transition-state theory on r2SCAN+rVV10 gives tricarbonyl(trimethylenemethane)ruthenium adsorbed on a full inhibitor layer of thiophene (bound by thiophene → C4H3S* + ½ H2; 3.9 per nm²) on bare TiN(100) (1.78 nm² cell, gas at 10 Pa) (remark: not checked against measurements; with estimated vibrations) a base-10 logarithm of the equilibrium fractional coverage of the intact adsorbate at 250 °C, without reactions of -7.3.

r²SCAN gives CaCu5-type LaCu5 (remark: not checked against measurements) an aa component of the squared intraband plasma frequency, (ħω_p,aa)² of 17.2 eV² and a squared Drude plasma frequency (ħω_p)² along c of 45.1 eV².

LAK on r2SCAN geometries predicts that an O atom (bonded to 2 Ga and 1 Zn; 3.19 Å from the defect) at an O vacancy (charge 0; the missing O was bonded to 1 In, 1 Ga and 2 Zn; nearest metals Ga at 1.6 Å, Zn at 1.9 Å, Zn at 2.5 Å, In at 2.5 Å and Ga at 3.5 Å) in non-crystalline InGaZnO4 formed by cooling at 3 kelvin per picosecond (remark: such values missed their lab check; a learned potential made the glass) has a NQCC C_Q for ¹⁷O of 3.85 MHz.

ωB97M-V/C-PCM//B3LYP-D4 gives the cleavage of the Si-N bond in Si(NHSiH3)(OH)2-NHSiH3 (a Si3N4 model cluster) by aqueous F⁻ (with 3 extra explicit water molecules and 1 M etchant, via an associative route) (remark: this method missed its lab check; the change with temperature is unreliable; ωB97M-V's Si-N barriers are far below those from measured etch rates) a base-10 logarithm of the per-bond Eyring rate in s⁻¹ at 80 °C and an etchant concentration of 1 mol L⁻¹ of 0.9.